Calculated properties

* bare W(110), reaction [C3H7O]* + Hf(NMe2)4 → NMe2* + [C3H7O]Hf(NMe2)3 (Hf(NMe2)4 = tetrakis(dimethylamido)hafnium) at a full inhibitor layer of isopropanol (bound by iPrOH → C3H7O* + ½ H2; 4.0 per nm²), 1.48 nm² cell, gas at 10 Pa: transition-state theory on optB88-vdW//r²SCAN+rVV10 (remark: not checked against measurements; a structure isn't fully relaxed; from a constrained structure, not a true saddle; includes a rearrangement of the surface; the top may be a constrained point on the way into the layer; with estimated vibrations) log10 of the rate constant from the adsorbed state in s⁻¹ at 250 °C -13.9
* Si(100)-(2×1), with one H on each dimer atom, reaction HfCp(OMe)3 → Hf(C5H5)(OMe)2* + OMe* (opening one of the surface's Si-Si bonds; HfCp(OMe)3 = (cyclopentadienyl)trimethoxohafnium), 1.18 nm² cell, gas at 10 Pa: transition-state theory on rev-vdW-DF2//r²SCAN+rVV10 (remark: this method missed its lab check on sticking probabilities; a lower path may exist; with estimated vibrations) log10 of the rate constant from the adsorbed state in s⁻¹ at 250 °C -8.7
* amorphous SiO2 with 4.1 OH per nm², reaction O-H* + Ru(EtCp)2 → O-Ru(EtCp)* + EtCpH (Ru(EtCp)2 = bis(ethylcyclopentadienyl)ruthenium) at a full inhibitor layer of butyltrihydroxysilane (bound by Si(nBu)(OH)3 + H* → SiC4H11O2* + H2O; 2.8 per nm²), 1.45 nm² cell, gas at 10 Pa: transition-state theory on HSE06-D3(BJ)//r²SCAN+rVV10 (remark: not checked against measurements; from a constrained structure, not a true saddle; one patch of a glass that a learned potential made; the slab has a lower form; with estimated vibrations) log10 of the rate constant from the adsorbed state in s⁻¹ at 250 °C -21.4
* a-HfO$_{2}$ (6.7 OH/nm²), reaction O-H* + HfCl4 → O-HfCl3* + HCl at a full inhibitor layer of hexanethiol (bound by HexSH + OH* → C6H13S* + H2O; 4.2 per nm²), 1.19 nm² cell, gas at 10 Pa: transition-state theory on ωB97M-V//r²SCAN+rVV10 (remark: not checked against measurements; from a constrained structure, not a true saddle; one patch of a glass that a learned potential made; the true top may be higher; with estimated vibrations) log10 of the rate constant from the adsorbed state in s⁻¹ at 250 °C 0.6
* bare Cu(111) surface, reaction SiH(NMe2)3 → SiH(NMe2)2* + NMe2* (SiH(NMe2)3 = tris(dimethylamino)silane), 0.88 nm² cell, gas at 10 Pa: transition-state theory on rev-vdW-DF2//r²SCAN+rVV10 (remark: this method missed its lab check on sticking probabilities; with estimated vibrations) log10 of the rate constant from the adsorbed state in s⁻¹ at 250 °C 3.0
* Cu$_{2}$O(100) with a bridging OH density of 5.6 nm⁻², as a model of the native oxide on Cu, reaction [C2H5O]* + Hf(NMe2)4 → NMe2* + [C2H5O]Hf(NMe2)3 (Hf(NMe2)4 = tetrakis(dimethylamido)hafnium) at a full inhibitor layer of ethanol (bound by EtOH + OH* → C2H5O* + H2O; 5.6 per nm²), less one molecule per cell,, 1.43 nm² cell, gas at 10 Pa: transition-state theory on rev-vdW-DF2//r²SCAN+rVV10 (remark: not checked against measurements; from a constrained structure, not a true saddle; with estimated vibrations) log10 of the rate constant from the adsorbed state in s⁻¹ at 250 °C -17.5
* amorphous WO$_{3}$ with 4.1 × 10¹⁴ OH/cm² (model of W native oxide), reaction MoOCl4 → MoOCl3* + Cl*, 1.46 nm² cell, gas at 10 Pa: transition-state theory on ωB97M-V//r²SCAN+rVV10 (remark: r2SCAN+rVV10 missed its lab check on sticking probabilities; one patch of a glass that a learned potential made; with estimated vibrations) log10 of the rate constant from the adsorbed state in s⁻¹ at 250 °C 4.0
* amorphous Si3N4 with 4.3 NH2 and 4.3 NH per nm², reaction [CH3O3S]* + HfCp(NMe2)3 → NMe2* + [CH3O3S]Hf(C5H5)(NMe2)2 (HfCp(NMe2)3 = (cyclopentadienyl)tris(dimethylamido)hafnium) at a full inhibitor layer of methanesulfonic acid (bound by MeSO3H + NH2* → CH3SO3* + NH3; 3.4 per nm²), 1.16 nm² cell, gas at 10 Pa: transition-state theory on rev-vdW-DF2//r²SCAN+rVV10 (remark: not checked against measurements; from a constrained structure, not a true saddle; its edge-sharing tetrahedra may be unusually reactive; one patch of a glass that a learned potential made; the slab has a lower form; with estimated vibrations) log10 of the rate constant from the adsorbed state in s⁻¹ at 250 °C -29.8
* bare Mo(110) surface, reaction Hf(NMe2)4 → Hf(NMe2)3* + NMe2* (Hf(NMe2)4 = tetrakis(dimethylamido)hafnium) at a full inhibitor layer of butanal (bound by butanal → C4H7O* + ½ H2; 5.9 per nm²), 1.54 nm² cell, gas at 10 Pa: transition-state theory on optB88-vdW//r²SCAN+rVV10 (remark: not checked against measurements; from a constrained structure, not a true saddle; with estimated vibrations) log10 of the rate constant from the adsorbed state in s⁻¹ at 250 °C -46.5
* bare Ru(0001) surface, reaction Hf(NMe2)4 → Hf(NMe2)3* + NMe2* (Hf(NMe2)4 = tetrakis(dimethylamido)hafnium) at a full inhibitor layer of acetic acid (bound by AcOH → C2H3O2* + ½ H2; 7.6 per nm²), 1.57 nm² cell, gas at 10 Pa: transition-state theory on rev-vdW-DF2//r²SCAN+rVV10 (remark: not checked against measurements; from a constrained structure, not a true saddle; the inhibitors move aside, over an unknown barrier; with estimated vibrations) log10 of the rate constant from the adsorbed state in s⁻¹ at 250 °C -42.8
* bare TiN(100), reaction AlMe3 → AlMe2* + Me* (AlMe3 = trimethylaluminium), 1.16 nm² cell, gas at 10 Pa: transition-state theory on rev-vdW-DF2//r²SCAN+rVV10 (remark: this method missed its lab check on sticking probabilities; with estimated vibrations) log10 of the rate constant from the adsorbed state in s⁻¹ at 250 °C -0.9
* amorphous Al2O3 with 7.2 OH per nm², reaction MoCl5 → MoCl4* + Cl* at a full inhibitor layer of acetic acid (bound by AcOH + OH* → C2H3O2* + H2O; 5.4 per nm²), 1.11 nm² cell, gas at 10 Pa: transition-state theory on rev-vdW-DF2//r²SCAN+rVV10 (remark: not checked against measurements; from a constrained structure, not a true saddle; one patch of a glass that a learned potential made; the reference layer relaxed to a lower form; the slab has a lower form; with estimated vibrations) log10 of the rate constant from the adsorbed state in s⁻¹ at 400 °C -16.3
* (2×1)-reconstructed Si$_{0.5}$Ge$_{0.5}$(100) with each dimer atom capped by one H, reaction Ge-H* + Ge2H6 → Ge-GeH3* + GeH4, 1.22 nm² cell, gas at 10 Pa: transition-state theory on ωB97M-V//r²SCAN+rVV10 (remark: r2SCAN+rVV10 missed its lab check on sticking probabilities; one random arrangement of the alloy; with estimated vibrations) log10 of the rate constant from the adsorbed state in s⁻¹ at 250 °C -13.4